[DFT-PBE] half-Heusler NiZnSb: near-Fermi-level density of states (DOS, window half-width ≈ 0.4 eV) = 0.372 states/eV per atom
[WC] HfZrMo2N4 in P-6m2, superlattice period 2 + 2 (remark: doubtful: it includes the strain energy of another functional's geometry): ΔH_f = -1.09 eV per atom
[rev-vdW-DF2] GeBiSbS4, ultrathin sheet, two monolayers stacked with a 180° twist, sulfur above germanium (remark: doubtful): workfunction = 6.27 eV
[GLLB-SC] AlGaPAs in Pmm2, superlattice period 3 + 3: hole effective mass (harmonic mean over directions) = 0.271 m₀
[LDA+U] CoCl2, ultrathin sheet, bilayer, one layer rotated by 180°, Cl over deeper-lying Cl: magnetization M = 1.00 Bohr magnetons per atom
[DFT-PBE] Pd (remark: doubtful): near-Fermi-level density of states (DOS, window half-width ≈ 0.4 eV) = 1.679 states/eV per atom
[PW91] YAuZn in I4mm: calculated E_gap = 0.00 eV
[PET-OMAD-S (machine-learned potential)] Al4P2AsSb in Cm: average volume per atom = 23.0 Å^3/atom
[SevenNet-l3i5 (machine-learned potential)] HfSiO4 in F-43m: ΔH_f = -3.07 eV per atom; vs experimental value: HfSiO4 (hafnon (zircon structure), I41/amd): formation enthalpy -2050.6 kJ/mol (298 K, drop solution calorimetry)
[DFT-r2SCAN] ordered Ga0.5Al0.5P in P-4m2: average electron effective mass = 0.49 m₀
[PET-OMat-S (machine-learned potential)] PbGeSn2S2Se2 in P4/mmm, superlattice period 1 + 1: ΔH_f = -0.37 eV per atom
[DFT-PBEsol] Nb2CN in P4/nmm: ΔH_f = -0.92 eV per atom
[DFT-PBEsol] CoPtPdNi in Pmmm: ΔH_f = -0.01 eV per atom
[vdW-DF2] cubic Laves phase SrPd2 (remark: doubtful: it includes the strain energy of another functional's geometry): ΔH_f = -0.78 eV per atom
[HSEsol] ZrSeTe, ultrathin sheet, parallel-stacked bilayer with Te in the hollow position: calculated E_g^dir = 0.974 eV
[PET-OMAD-S (machine-learned potential)] NaLiZn3Te4 in P-43m, superlattice period 1 + 1: polycrystalline shear modulus in the Voigt-Reuss-Hill approximation = 9.37 GPa, E_VRH = 25.85 GPa, stiffness matrix element C11 = 49.36 GPa, stiffness matrix element C12 = 28.87 GPa, stiffness matrix element C44 = 8.83 GPa, largest normal-mode wavenumber at the simulation cell's Brillouin-zone center = 365.4 cm-1